Simulation summary

Q: What does ωB97X-D3(BJ) give for gaseous B(SiH3)⁺ (doublet, cation of: (silyl)boron)?
A: The d(B–Si) is 2.125 Å.

Q: What does ωB97X-D3(BJ) give for gaseous B(SiH3)2⁻ (triplet, anion of: bis(silyl)boron)?
A: The distance from the boron centre to a ligand silicon atom is 1.915 Å and the Si–B–Si angle is 179 degrees.

Task: estimate the ωB97X-D3(BJ) result for gaseous B(SiH3)Cl2⁺ (doublet, cation of: dichloro(silyl)borane).
Answer: d(B–Si) 2.336 Å, distance from the boron centre to a ligand chlorine atom 1.671 Å, Cl–B–Cl angle 141 degrees and Cl–B–Si interatomic angle 110 degrees